Simulation summary

BeP₄Si₂Zn (#82) was studied in DFT (r2SCAN), where its bulk modulus B equals 97 GPa.

Within DFT (r2SCAN), Ca3NbO6 (P21/c) is found to have a bulk modulus B of 118 GPa.

Ca₃Al₂(SO₄)(OH)₂F₈·2H₂O (#15) was studied in DFT (r2SCAN), where its bulk modulus B equals 66 GPa.

Ag₂F₈SrZr (#47) was studied in DFT (r2SCAN), where its bulk modulus B equals 73 GPa.

Within r2SCAN+rVV10, C10H6N4O5Zn (P-1) is found to have a bulk modulus B of 35 GPa.

Within DFT (r2SCAN), B₂LaN₂Rh₂Y (#99) is found to have a bulk modulus B of 187 GPa.

Within DFT (r2SCAN), Pd₂Si₄Sr₃ (#12) is found to have a bulk modulus B of 71 GPa.

Within r2SCAN+rVV10, gold diantimonide (#164) is found to have a bulk modulus B of 75 GPa.

Mg₅Rh₆Y (#65) was studied in DFT (r2SCAN), where its bulk modulus B equals 124 GPa.

Within DFT (r2SCAN), La₄N₂P (#63) is found to have a bulk modulus B of 79 GPa.

HgS₂Ta (#166) was studied in r2SCAN+rVV10, where its bulk modulus B equals 38 GPa.

Within DFT (r2SCAN), LaNi2 (P6/mmm) is found to have a bulk modulus B of 92 GPa.

BaC₂CeFO₆ (#166) was studied in r2SCAN+U, where its bulk modulus B equals 77 GPa.

Within DFT (r2SCAN), BPt₄Si (#12) is found to have a bulk modulus B of 241 GPa.

SrPdAl6 (P4/mmm) was studied in DFT (r2SCAN), where its bulk modulus B equals 78 GPa.

C₃NS₄Y₈ (#166) was studied in DFT (r2SCAN), where its bulk modulus B equals 115 GPa.

Within r2SCAN+rVV10, AuInSi₂Te₆ (#15) is found to have a bulk modulus B of 22 GPa.

Ge₂Sc₃ (#127) was studied in DFT (r2SCAN), where its bulk modulus B equals 92 GPa.

Within DFT (r2SCAN), Ga₄Nb₂Y (#139) is found to have a bulk modulus B of 126 GPa.

Ag₃GaLa₄ (#123) was studied in DFT (r2SCAN), where its bulk modulus B equals 54 GPa.

antifluorite rubidium sulfide was studied in r2SCAN+rVV10, where its bulk modulus B equals 19 GPa.

Within r2SCAN+rVV10, C₅H₆BiCl₄N (#9) is found to have a bulk modulus B of 14 GPa.

yttrium scandate (#148) was studied in DFT (r2SCAN), where its bulk modulus B equals 165 GPa.

BaCaGe (#129) was studied in DFT (r2SCAN), where its bulk modulus B equals 32 GPa.

Within DFT (r2SCAN), Al₂InN₃ (#36) is found to have a bulk modulus B of 186 GPa.

GaPtTb (#62) was studied in DFT (r2SCAN), where its bulk modulus B equals 123 GPa.

Within DFT (r2SCAN), NbRuB (Pmma) is found to have a bulk modulus B of 288 GPa.

C23H32N4 (P1) was studied in r2SCAN+rVV10, where its bulk modulus B equals 11 GPa.

Within DFT (r2SCAN), TaNb6Mo2 (C2/m) is found to have a bulk modulus B of 195 GPa.

Within DFT (r2SCAN), BiO₆Sr₂V (#36) is found to have a bulk modulus B of 58 GPa.

Within DFT (r2SCAN), CaInPt₂Si (#129) is found to have a bulk modulus B of 117 GPa.

Within DFT (r2SCAN), Al₃B₂Fe₄ (#123) is found to have a bulk modulus B of 188 GPa.